According to r2SCAN, an isolated 0.71 nm thick (110) slab of tetragonal Al2Cu [#140] (7 atomic layers, both faces Al-terminated and cut 0.77 Å above the next Cu layer, 300 K, current along [001]) (remark: not checked against measurements) has a ballistic conductance per width of 8.56 G₀/nm, a ballistic conductance per cross-sectional area of 0.938 ×10¹⁵ S/m², a ratio to the bulk's ballistic conductance per area of 0.842 and a ratio to the bulk's conductivity (at the same constant relaxation time) of 0.699. According to r2SCAN, the bcc Mo(110) / 9 atomic planes of O-terminated monoclinic MoO2(010) / bcc W(110) junction (listed from the bottom up, matched at 12:3:12 surface cells, strained by up to 3.8%, each crystal's close-packed rows turned from the last one's by 12° then 12°) (remark: this method missed its lab check; an idealized interface; a layer is distorted or partly rebuilt; a lower structure may exist) has a work of adhesion (between the lower Mo and the MoO2) of 3.10 J/m² and a work of adhesion (between the MoO2 and the upper W) of 3.19 J/m². At the transition-state theory on ωB97M-V//r2SCAN+rVV10 level, the reaction Mo(CO)6 → Mo(CO)5* + CO on (2×1)-reconstructed Si(100) with each dimer capped by one OH and one H (OH groups all on the same side of the row) (1.18 nm² cell, gas at 10 Pa) (remark: r2SCAN+rVV10 missed its lab check on sticking probabilities) shows a Arrhenius activation energy of the reaction from the adsorbed state (250 °C) of 1.40 eV, a log10 of the rate constant of the reaction from the adsorbed state in s⁻¹ (250 °C) of -0.7, a log10 of the reverse rate constant in s⁻¹ (250 °C) of 7.3 and a log10 of the reaction probability per collision (250 °C) of -13.1. At the r2SCAN+rVV10 level, the reaction Hf-O + HF → Hf-F + H-O of one molecule with one Hf-O bond in HfO2 with an amorphous structure (at one 2.17 Å bond picked as typical, with the attacked Hf bonded to 7 O, and the leaving O to 4 Hf at angles of 101°, 106° and 130° to the bond) (remark: this method missed its lab check on reaction energies; a learned potential made the glass; other bonds change too; the search is unsure in glasses with a metal; the molecule splits at another bond first; the attacked bond doesn't fully break) shows a free energy of reaction (each gas at 1 bar, 25 °C) of 0.50 eV, a free energy of reaction (each gas at 1 bar, 400 °C) of 1.09 eV and a free energy of reaction (each gas at 1 bar, 900 °C) of 1.86 eV. According to transition-state theory on r2SCAN+rVV10, the ligand transfer O* + SF4 → O-SF3* + F*, which hands F to a top Zn atom (originally bonded to 3 O) on clean (10-10)-oriented slab of wurtzite ZnO (1.34 nm² cell) (remark: not checked against measurements) has a log10 of the rate constant of crossing the barrier in s⁻¹ (from the adsorbed state, 150 °C) of 11.7, a log10 of the rate constant of crossing the barrier in s⁻¹ (from the adsorbed state, 250 °C) of 11.9 and a log10 of the rate constant of crossing the barrier in s⁻¹ (from the adsorbed state, 350 °C) of 12.0. According to ωB97X-D3(BJ), gaseous Te(iPr)⁺ (triplet, cation of: isopropyltellurium) has a Te-C distance (center to ligand) of 2.134 Å. At the ωB97M-V//ωB97X-D3(BJ) level, Cl⁻ production by DEA to gas-phase BClBr2 with BBr2 as the neutral fragment (remark: not checked against measurements) shows a thermochemical threshold energy at 0 K of 1.54 eV. At the r2SCAN+rVV10 level, the reaction Al-O + CH3OH → Al-OCH3 + H-O of one molecule with one Al-O bond in Al2O3 with an amorphous structure (at one 1.77 Å bond picked as typical, with the attacked Al bonded to 5 O, and the leaving O to 3 Al at angles of 127° and 130° to the bond) (remark: this method missed its lab check on reaction energies; a learned potential made the glass; other bonds change too; the search is unsure in glasses with a metal; the molecule splits at another bond first) shows a free energy of reaction (each gas at 1 bar, 25 °C) of 2.74 eV, a free energy of reaction (each gas at 1 bar, 400 °C) of 3.53 eV and a free energy of reaction (each gas at 1 bar, 900 °C) of 4.55 eV. At the r2SCAN+rVV10 level, individual Nb atom on a free-standing 1H-WS2 membrane with a defect cut from its upper face by removing one W and three S atoms bonded to it (remark: not checked against measurements; leaving the opening costs more) shows a barrier to pass through the sheet from where it lands (from above) of 0.05 eV and a barrier to pass through the sheet from where it lands (from below) of 0.78 eV. According to r2SCAN, an O atom (bonded to 1 In and 2 Ga at 1.84 to 2.17 Å) (the higher in coupling of 2 such) in amorphous ternary oxide containing indium and gallium in a mole ratio of 1 to 2 (defect-free, quenched sample 1) (remark: such values missed their lab check; a learned potential made the glass) has a quadrupole coupling C_Q of ¹⁷O of 4.37 MHz and a field-gradient asymmetry η of 0.79. According to r2SCAN+rVV10, a neutral Mg atom on In's site in clean InN(0001)-2×2 with In adatoms (1.30 nm² cell) (remark: this method missed its lab check; includes a rearrangement of the surface; the polar slab has an unscreened field) has a segregation energy from the fifth atomic layer to the top atomic layer (a site that bears an adatom) (negative if favourable) of -0.51 eV. According to r2SCAN, F-doped Σ9 (114)[1-10] symmetric tilt grain boundary of fcc Rh (substituting for Rh on the boundary plane, one solute atom per 1.23 nm²) (remark: this method missed its lab check) has a segregation energy from a substitutional site in bulk Rh (negative if bound) of -0.70 eV. According to r2SCAN, one C atom captured by the Al monovacancy in tetragonal AlTi [#123] (C next to 4 Ti and 1 Al) (remark: run without spin, though r2SCAN would give the crystal moments; rough, from a coarse k-mesh) has a relaxation volume of 2.5 Å³. According to HSE06 on r2SCAN geometries, a 3C-SiC crystal (F-43m) with 1.8×10²¹ aluminum atoms per cubic centimeter incorporated on 3.7% of its carbon sites (periodic array of neutral dopants, at the undoped r2SCAN lattice, no spin-orbit coupling) (remark: not checked against measurements) has a calculated band gap of the undoped host of 2.224 eV. According to r2SCAN+rVV10, the etch step *RuCl + *Cl → RuCl2(g) (the Ru is an adatom, and takes Cl from the terrace) on Ru(0001) with its terrace covered by 4.0 Cl per nm² (1.01 nm² cell) (remark: not checked against measurements; a higher saddle may lie on the way; the open-shell product is less sure) has an overall barrier (largest rise from any state to a later one, desorption included) of 4.82 eV. According to rev-vdW-DF2, the reaction Mo((CH3)3CN)2(N(CH3)2)2* → Mo(CH3C(CH2)(CH3)N)((CH3)3CN)(N(CH3)2)2* + H* on Si-terminated tetragonal MoSi2(112) (remark: this method puts whole depositions too far uphill) has a reaction energy (each species adsorbed separately) of -0.45 eV. At the PW6B95-D3(BJ)//ωB97X-D3(BJ) level, the gas-phase ligand exchange Si(CH3)4 + AlH3 → SiH(CH3)3 + AlH2(CH3) (remark: not checked against measurements) shows an activation enthalpy at 298 K (from separated reactants, singlet path) of 79.5 kJ/mol. According to r2SCAN+rVV10, wurtzite AlN with Ca on 12.5% of the cation sites and Hf on 12.5% of the cation sites (stress-free, one quasi-random Al36Ca6Hf6N48 cell) has a mean Bader charge of Al of 2.49 e, a mean Bader charge of Hf of 2.31 e, a mean Bader charge of Ca of 1.43 e and a mean Bader charge of N of -2.33 e. According to rev-vdW-DF2, the transition state for O penetration into the Pd(111) surface (1.7 O atoms/nm², between its most stable site up to 2.15 Å deep and that 2.15 to 4.3 Å deep) has a height of O above the clean surface's top atoms of -2.02 Å, a distance from O to the nearest Pd of 1.90 Å and a Bader charge of O of -0.71 e. According to transition-state theory with Eckart tunneling on CCSD(T)//ωB97X-D3(BJ), the gas-phase silylation Si(CH3)3(N(CH3)2) + SiH4 → CH3N(CH3)Si(CH3)2SiH3 + CH4 (remark: not checked against measurements) has a log10 of the rate constant in cm³ molecule⁻¹ s⁻¹ (100 °C, high-pressure limit) of -57.8, a log10 of the rate constant in cm³ molecule⁻¹ s⁻¹ (200 °C, high-pressure limit) of -48.5, a log10 of the rate constant in cm³ molecule⁻¹ s⁻¹ (300 °C, high-pressure limit) of -42.4 and a log10 of the rate constant in cm³ molecule⁻¹ s⁻¹ (400 °C, high-pressure limit) of -38.1. At the transition-state theory on RPBE with r2SCAN+rVV10's prefactor level, a single Mo atom adsorbed on Cu(100) at a biaxial strain of −1.5% (remark: not checked against measurements) shows a rate per path of hopping in the easiest direction (25 °C) of 210000 s⁻¹, a rate per path of hopping in the easiest direction (100 °C) of 5.7e+06 s⁻¹, a rate per path of hopping in the easiest direction (250 °C) of 2.4e+08 s⁻¹ and a rate per path of hopping in the easiest direction (400 °C) of 1.9e+09 s⁻¹. According to harmonic transition-state theory on r2SCAN+rVV10//rev-vdW-DF2, CCH2CH2CCCH2CHC(a) → CCH2CH2C(a) + CCH2CHC(a) on oxygen-precovered iridium (211) at 3.7 O nm⁻² (1.09 nm² cell) (remark: the same calculation in rev-vdW-DF2 missed its lab check on clean surfaces' barriers; the layer rearranges into a higher form than its reference, and a lower one may exist) has a log10 of the forward rate constant in s⁻¹ (200 °C) of 3.4, a log10 of the forward rate constant in s⁻¹ (300 °C) of 5.1 and a log10 of the forward rate constant in s⁻¹ (400 °C) of 6.2. According to dielectric-dependent range-separated hybrid r2SCAN, Bi-for-Sn substitution in a freestanding 1T-phase SnSe2 monolayer (remark: such values missed their lab check) has a transition level above valence band (+1/0) of 0.80 eV, a transition level below conduction band (+1/0) of 1.56 eV, a transition level relative to the vacuum level (+1/0) of -6.25 eV, a transition level above valence band (0/-1) of 1.17 eV, a transition level below conduction band (0/-1) of 1.19 eV and a transition level relative to the vacuum level (0/-1) of -5.88 eV. According to r2SCAN+rVV10, Mo_5 on low-temperature (α) cristobalite SiO2(101), 4.9 Cl·nm⁻² (remark: this method missed its lab check; reactions weren't searched for, so a lower one may exist) has an energy of a form that breaks surface bonds, relative to the lowest intact form of -3.28 eV.